compound, space group, method, computed minimum direct band gap [eV]
Cs2HgSnS4, C2, hybrid DFT (HSE06), 2.860